With HSE, we obtain for B_i near the a-Al2O3/a-InGa3Zn2O8 interface (1.4 Å into the amorphous InGa3Zn2O8 from interface 2, bonded to 4 O at charge +3, bonded to 1 Ga + 2 O at charge +1) (remark: one site in one model; one charge is only metastable; includes a wider rearrangement of the stack; not converged with the cell's size; an unsure charge correction; its depth differs with its charge; this method missed its lab check) a (+3/+2) charge transition level above the VBM of amorphous InGa3Zn2O8 of 5.55 eV, a (+3/+2) charge transition level below the CBM of amorphous InGa3Zn2O8 of -2.69 eV, a (+3/+2) charge transition level above the VBM of amorphous Al2O3 of 5.17 eV and a (+3/+2) charge transition level below the CBM of amorphous Al2O3 of 0.27 eV.

With RPBE//rev-vdW-DF2, we obtain for CH3CH(CH2)CH3 adsorbed on the Al-terminated (001) face of θ-CuAl2 after nitrogen preadsorption to 8.2 atoms per nm² (A = 1.46 nm²) (remark: the same calculation in rev-vdW-DF2 missed its lab check on clean surfaces; the surface itself rearranges; the layer rearranges into a higher form than its reference, and a lower one may exist; the layer has a lower arrangement that the search missed; the search may have missed a lower arrangement of the layer; may include a further rebuilding of the surface) an E_form using CH4 gas and H2 gas as references of 3.12 eV and a shift in adsorption energy vs. the clean surface (positive if weaker) of 0.12 eV.

With PW6B95-D3(BJ)//ωB97X-D3(BJ), we obtain for the protonolysis reaction SiCl4(g) + (CH3)2NNH2(g) → SiCl3NHN(CH3)2(g) + HCl(g) (remark: the same calculation in ωB97M-V missed its lab check on activation energies) an activation enthalpy at 298 K relative to the separated reactants on the singlet surface of 68.9 kJ/mol.

With transition-state theory on RPBE//r²SCAN+rVV10, we obtain for the reaction O-Ni(dmamp)* + H2O → O-Ni(OH)* + Hdmamp (co-reactant's ligand exchange; following O-H* + Ni(dmamp)2 → O-Ni(dmamp)* + Hdmamp; the grafted Ni is bonded to one O and one OH of the surface; dmamp = 1-dimethylamino-2-methyl-2-propoxo) on silanol-terminated SiO2(101) in the α-cristobalite structure, α_OH = 4.9 OH/nm² (single silanols only) (surface supercell of 1.63 nm²) (remark: r2SCAN+rVV10 missed its lab check on barriers; a lower path may exist; a spin crossing wasn't calculated; its electronic state is in doubt; the products lie above the transition state; the reference surface isn't in its lowest form; the reference surface relaxed to a lower form) a log rate (base 10, s⁻¹ per free site) with the gas at 1 Torr as the initial state, at 100 °C of 0.1, a log rate (base 10, s⁻¹ per free site) with the gas at 1 Torr as the initial state, at 200 °C of 0.4, a log rate (base 10, s⁻¹ per free site) with the gas at 1 Torr as the initial state, at 300 °C of 0.6 and a log rate (base 10, s⁻¹ per free site) with the gas at 1 Torr as the initial state, at 400 °C of 0.8.

Calculations on Ga incorporated on the Zr sublattice complexed with N incorporated on the O sublattice in m-ZrO2 (charge -1, spin 1/2, on the O site with 3 Zr at a mean 2.09 Å, about C1 symmetry, nucleus: Zr with 6 O at 2.05 to 2.30 Å and 1 N at 2.21 Å, 2.21 Å from the atom with the most spin) with r²SCAN on HSE06 geometries (remark: this charge is never the stable one) yield a quadrupolar coupling constant of ⁹¹Zr of -24.3 MHz and a spin density integrated over the atom's Voronoi cell of -0.010 electrons.

Calculations on a substitutional Bi dopant complexed with a substitutional C dopant in Ge (spin state with total moment 1 μB for defect charge 0 and 0 μB for defect charge -1) with HISS (remark: such values missed their lab check) yield a Franck-Condon photoionization energy for electron release from charge -1 of 0.30 eV, a vertical emission energy for radiative capture of a hole by the defect in charge state -1 of 0.76 eV and a vertical optical transition energy for hole ionization at q = 0 of 1.04 eV.

Calculations on interstitial P diffusion in NbSi2 (niobium silicide) in P6_222 (pathway passes through substitutional P on the Si site, with the Si atom kicked out) with r²SCAN (remark: not checked against measurements) yield an E_m along [001] (no ZPE) of 0.81 eV and a [001] migration barrier ΔE_mig including zero-point vibrational energy (ZPVE) of 0.78 eV.

With PBEsol on HSE06 geometries, we obtain for Sc incorporated on the Hf sublattice complexed with Y incorporated on the Hf sublattice in HfZrO4 (hafnium zirconium oxide) in Pc (polar orthorhombic phase, Hf and Zr in alternate (001) planes, charge -1, spin 1/2, about C1 symmetry, nucleus: O with 1 Sc at 2.05 Å, 1 Zr at 2.14 Å, 1 O at 2.33 Å and 1 Y at 2.43 Å, with the most spin) (remark: this charge is never the stable one) an a_iso(¹⁷O) of -28.7 MHz, an anisotropic part b of the ¹⁷O hyperfine interaction (A∥ = a_iso + 2b) of -66.8 MHz, an e²qQ/h for ¹⁷O of -7.05 MHz and a spin density integrated over the atom's Voronoi cell of 0.447 electrons.

With r²SCAN, we obtain for cleavage on the (100) plane of NiGa intermetallic in Pm-3m (remark: this method missed its lab check; r2SCAN probably overstates the clean faces' magnetism; leaves out plastic flow and lattice trapping) a minimum Griffith mode-I fracture toughness over crack-front directions of 0.68 MPa m^0.5 and a Griffith K_Ic for the toughest crack-front direction of 0.77 MPa m^0.5.

With PW6B95-D3(BJ)//ωB97X-D3(BJ) (ωB97X-V for some structures), we obtain for the oxidative addition NiCl2(g) + N2H4(g) → Ni(NH2)2Cl2(g) (remark: the same calculation in ωB97M-V missed its lab check on activation energies; spin-contaminated; part of the path wasn't followed, so the barrier may be higher) an enthalpy of activation at 298 K measured from the separated reactants along the singlet path of 130.6 kJ/mol.

Calculations on Ga incorporated on the Al sublattice complexed with Si incorporated on the Al sublattice in sapphire (Al2O3) (charge -1, C3 symmetry, atom: the defect's Si, with 6 O as neighbours) with PBEsol at r²SCAN's lattice yield a highest local vibrational mode (LVM) frequency with only this atom allowed to move of 522 cm-1.

Calculations on an O vacancy (charge +1) in amorphous indium-gallium oxide (1:5 In:Ga) with HSE06 on r²SCAN geometries (remark: not checked against measurements; a learned potential made the glass; such forms are almost never the stable ones; some sites may ionize in a larger cell; some sites aren't minima in HSE06) yield a square root of the second central moment of the full In, Ga and H EPR hyperfine pattern (mean over 27 sites) of 153.1 mT, a lowest root-mean-square width of the overall ESR hyperfine envelope from In, Ga and H nuclei among 27 sites of 53.5 mT, a σ of the entire EPR pattern (In, Ga and H hfs), max of 27 sites of 714.9 mT and a SD (1σ) of the rms width of the whole EPR hyperfine pattern (In, Ga and H nuclei, 27 sites) of 147.6 mT.

Calculations on Sn migration by the vacancy mechanism in Ag in Fm-3m (path: the lowest for long-range travel, on Ag's site, paired with a vacancy of Ag) with RPBE (remark: a rival form or path lies close; the same calculation in PBEsol missed its lab check) yield a ΔP_min, lowest principal value of the transition-state elastic dipole tensor less the orientational average of the ground-state one (P > 0 for expansion) of 0.0 eV, an intermediate principal value of the saddle-point elastic dipole tensor relative to the orientation-averaged ground state (positive = expansive) of 0.4 eV and a largest principal value of the saddle-point elastic dipole tensor relative to the orientationally averaged ground-state dipole tensor (positive for lattice expansion) of 4.9 eV.

Calculations on gaseous cyclo[C(CHCHO)CHCHCHCH] (10 Pa in 100 Pa of N2) with unimolecular rate theory on ωB97M(2)//PBE0-D3(BJ) (remark: the same calculation in ωB97M-V missed its lab check on main-group rates; faster routes may be missing) yield a log10 of the upper limit to the total single-step unimolecular decomposition rate in s⁻¹ at 100 °C of -26.7, a log10 of the upper limit to the total single-step unimolecular decomposition rate in s⁻¹ at 200 °C of -17.5, a log10 of the upper limit to the total single-step unimolecular decomposition rate in s⁻¹ at 300 °C of -11.4, a log10 of the upper limit to the total single-step unimolecular decomposition rate in s⁻¹ at 400 °C of -7.2 and a lower bound on decomposition temperature T_dec, defined by a total one-step unimolecular rate of 0.01 s⁻¹ of 585 °C.

Calculations on the As vacancy at the Ga core of the Frank partial of vacancy type in GaAs (gallium arsenide) in F-43m (b = 1/3⟨111⟩, line direction ⟨110⟩, stacking fault on (111), lowest-energy core structure found, one defect per 16.0 Å of dislocation line) with HSE06 on r²SCAN geometries (remark: not checked against measurements) yield a thermodynamically stable defect charge state at the core, midgap Fermi level of -1 e, a stable q (bulk site, E_F − E_V = E_g/2) of 1 e, a (+3/+1) transition level above the bulk valence band maximum for the defect in bulk material of 0.08 eV, a (+1/-1) transition level above the bulk valence band maximum for the defect in bulk material of 0.80 eV and a (-1/-3) transition level above the bulk valence band maximum for the defect in bulk material of 1.13 eV.

Calculations on a Mo vacancy near the amorphous HfO2/monolayer MoS2 interface (z = 3.1 Å into the ML MoS2 from interface 2, site with 6 S nearest neighbours) with HSE06+D3(BJ) (remark: one site in one model; not converged with the cell's size; a broken-symmetry spin state; this method missed its lab check; includes rebonding) yield an optical (+4 → +3) transition level above the monolayer MoS2 VBM of 0.24 eV and a configuration coordinate displacement ΔQ for the +4/+3 transition of 11.1 amu^½ Å.